Simulation summary

ωB97M-V//ωB97X-D3(BJ) predicts that the gas-phase dissociation TaCl5(C2H4)⁺ (rearranged) → TaCl4(C2H4)⁺ + Cl (remark: not checked against measurements) has a dissociation energy at 0 K of 1.25 eV.